Y4N2Te2S [C2/m, #12], (31-2) slab by r2SCAN+rVV10 => VBM depth below vacuum 4.54 eV
Na3AlP2 [Ibam], (010) surface by r2SCAN => VBM depth below vacuum 2.73 eV
Zr4CoCu [I422, #97] by r2SCAN => net spin moment 0.00 μ_B/atom
TbNiGe2 [Cmcm, #63], (111) slab, nonmagnetic calculation by r2SCAN => specific surface energy 1.23 J/m2
SbAsTeSe2 [R3m, #160] by r2SCAN+D4 => computed electronic band gap 0.35 eV
Zr15SbO32 [P1] by PBE0 => volume 11.8 Å³/atom
FeSi26C27 [F-43m, #216] by r2SCAN => maximum local moment m_max 2.99 μB, spontaneous magnetization 0.08 T, abs(P(EF)) 100 %, energetic preference for ferromagnetism over the lowest-lying alternative ordering 11 meV per magnetic atom
NeRh34S30 [Pm-3m, #221], nonmagnetic calculation by r2SCAN => ΔEf -0.51 eV atom⁻¹
ordered ZnSiAs1.5P0.5 [C2, #5] by r2SCAN+rVV10 => net spin moment 0.00 μ_B/atom
Ga4SiC4 [P63mc, #186] by HSE06 => computed direct band gap 2.74 eV, computed fundamental gap including spin–orbit effects 1.65 eV
La2Si3O9 [P63/m, #176] by r2SCAN => volume 14.4 Å³/atom
Nb18Ga11Bi [C2, #5] by r2SCAN => ρ 8.56 g cm⁻³, E_hull (compound itself excluded from the hull) 46 meV per atom, E_coh 5.35 eV atom⁻¹, DOS at EF 0.31 per eV per atom